First-principles data

compound & symmetry & functional & remark & result \\
\hline
As1 Cd3 Cl1 I2 & Pm & PBEsol & - & hole effective mass (harmonic mean over directions) 0.229 m_e; polycrystalline shear modulus in the Voigt-Reuss-Hill approximation 6.79 GPa; Hill-averaged Young's modulus 18.33 GPa; Poisson's ratio from the Hill-averaged bulk and shear moduli 0.349; v$_{L}$ (polycrystal) 2.461 km s⁻¹ \\
GaIBr & No. 12 & TM & - & hole effective mass (harmonic mean over directions) 0.778 m_e \\
NaBr$_{3}$ & No. 2 & r2SCAN & doubtful & hole effective mass (harmonic mean over directions) 2.603 m_e \\
Na2YScTe4 & P2/m & PBEsol+D3(BJ)-ATM & - & hole effective mass (harmonic mean over directions) 0.276 m_e; polycrystalline shear modulus in the Voigt-Reuss-Hill approximation 23.59 GPa; Hill-averaged Young's modulus 58.89 GPa; max. Γ phonon freq. (computed cell) 232.8 1/cm; Poisson's ratio from the Hill-averaged bulk and shear moduli 0.248; v$_{L}$ (polycrystal) 3.699 km s⁻¹ \\
SrGeSe$_{2}$ & No. 8 & LDA & doubtful & hole effective mass (harmonic mean over directions) 0.255 m_e \\
CsNa2YCl6 & R3 & PBEsol & doubtful & hole effective mass (harmonic mean over directions) 2.577 m_e \\
KGaGeS$_{4}$ & No. 82 & r²SCAN+D3(BJ) & doubtful & hole effective mass (harmonic mean over directions) 1.923 m_e \\
Rb$_{3}$BiF$_{6}$ & No. 146 & vdW-DF-cx & doubtful & hole effective mass (harmonic mean over directions) 3.735 m_e \\
GaAlB$_{2}$N$_{4}$ & No. 8 & WC & - & hole effective mass (harmonic mean over directions) 0.808 m_e \\
K2Li4BiAs & Pmm2 & r2SCAN & - & hole effective mass (harmonic mean over directions) 0.308 m_e; max. Γ phonon freq. (computed cell) 428.5 1/cm; ΔE$_{mix}$ vs. Pmmn KLi$_{2}$As and Pmmn KLi$_{2}$Bi 12.44 meV atom⁻¹ \\
AuLi2PSe4 & I-42m & mTASK & - & hole effective mass (harmonic mean over directions) 1.103 m_e \\
KIBr & No. 12 & mBEEF & doubtful & hole effective mass (harmonic mean over directions) 2.550 m_e \\